Calculated properties

formula & system & method & remark & lg(r/s⁻¹) per vacant site for reaction from the gas phase at 100 °C and 1 Torr & lg(r/s⁻¹) per vacant site for reaction from the gas phase at 200 °C and 1 Torr & lg(r/s⁻¹) per vacant site for reaction from the gas phase at 300 °C and 1 Torr & lg(r/s⁻¹) per vacant site for reaction from the gas phase at 400 °C and 1 Torr & log10(k/s⁻¹) from the adsorbed state at 100 °C & log10(k/s⁻¹) from the adsorbed state at 200 °C \\
\hline
low-cristobalite SiO₂(101) carrying 4.9 single (Q³) SiOH groups per 100 Å² & reaction O-BF2* + H2O → O-BF(OH)* + HF (co-reactant's ligand exchange; following O-H* + BF3 → O-BF2* + HF; the grafted B is bonded to one O of the surface), 1.63 nm² cell & transition-state theory on HSE06-D3(BJ)//r²SCAN+rVV10 with a ωB97M-V cluster correction & r2SCAN+rVV10 missed its lab check on barriers; the products lie above the transition state & 1.2 & 1.0 & 0.9 & 0.8 & 2.1 & 4.3 \\